Calculated properties

Y8Sn5Bi [I-4] by v2-sregTM -> density of states within about 0.4 eV of the Fermi level 0.673 states/eV per atom
CsScGeBr₆(11-20) slab [P312], 10.5 Å film by HSE06 -> calculated smallest direct gap 3.890 eV
BN [F-43m] by r²SCAN0 -> calculated widest gap near the Fermi level 6.867 eV, calculated gap between filled and empty levels 6.867 eV; vs lab value: band gap 6.0 eV (cubic)
Pb₂Sn₂SeTe₃(10-10) slab [R-3m], 6.4 Å film by PBEsol -> calculated band gap 0.21 eV
Nb₁₃W₃ [Amm2], neutral vacant niobium site (Va_Nb) (site 3 of 7), 32-atom cell by r²SCAN -> density of states within about 0.4 eV of the Fermi level 1.082 states/eV per atom
SbP [P-1] by SOGGA -> density of states within about 0.4 eV of the Fermi level 0.237 states/eV per atom
Pt₄GeSi [P4/mmm] by r²SCAN -> lattice constant a 3.956 Å, lattice constant c 6.146 Å
SrMgZn₂(11-20) slab [R-3m], 4.6 Å film by PBEsol -> work function 3.35 eV
AmCl₃(10-10) slab [P6₃/m], 12.7 Å film by PBEsol+SOC -> net magnetic moment 1.41 μB/atom
Sc₆CuTeSe [P-6] by PBEsol -> calculated band gap 0.00 eV
γ-TeO2 [P212121], As substituting for O (next to 1 Te), 1 in 16 by WC -> net spin moment of the cell 1 μB, largest spin moment on one atom 0.310 μB
HfVBr₆ [P-31m], selenium dopant on a bromine site (Se_Br), 1 in 18 by r²SCAN+D3(BJ) -> net spin moment of the cell 8 μB, largest spin moment on one atom 2.550 μB